Computed values

When the etch step *SbH2 + *SbH → *Sb + SbH3(g) (SbH3 forming from SbH2 and a neighbouring SbH; once the site has reacted with 3 HBr) on clean (110) facet of GaSb (A$_{cell}$ = 1.58 nm²) is calculated with r²SCAN+rVV10 (remark: the path doesn't form the gaseous product; charges from the smooth valence density), the QTAIM charge of the reacting H atom in the transition state is -0.34 e. We ran r²SCAN+rVV10 on the reaction OH* + tBuOH → OtBu* + H2O (surface group's replacement) on hydroxylated bixbyite In2O3(111), with 3.4 bridging OH per nm² (1.78 nm² cell) and found that its Bader charge of reacting H (TS) is 0.64 e.